Computed values

Task: estimate the r2SCAN result for Cu2 O7 V2 (#43).
Answer: largest altermagnetic band splitting 0.12 eV, average AM spin splitting 0.018 eV and E(lowest non-altermagnetic order) − E(lowest altermagnetic order) 2.2 meV per magnetic atom